DFT results

## bare Ru(0001), surface Ru atom (bonded to 9 Ru, and to S of the adsorbate; level with the adsorbate-free surface's top heavy atom) beside intact adsorbed thiophene, coverage 0.99 per nm²
r2SCAN+rVV10 results
remark: at best metastable, as a reacted form is lower
shortest Ru-Ru bond distance: 2.60 angstrom
largest bond length d(Ru–Ru): 2.73 angstrom
Ru(surface)-S(adsorbate) bond distance: 2.35 angstrom

## amorphous In-Ga-Zn oxide (In:Ga:Zn = 5:1:6), O atom (neighbours Zn at 2.01 Å (which has 4 O), In at 2.14 Å (5 O), In at 2.23 Å (5 O), In at 2.32 Å (6 O)), defect-free, quenched sample 4, 1 eV broadening, energy scale calibrated to ZnO's measured peak
r2SCAN with half a core hole results
remark: not checked against measurements; a learned potential made the glass
O K-edge absorption cross section at the 1st of 2 peaks: 1.00 Mb
O K-edge XAS peak cross-section (peak 2 of 2): 1.26 Mb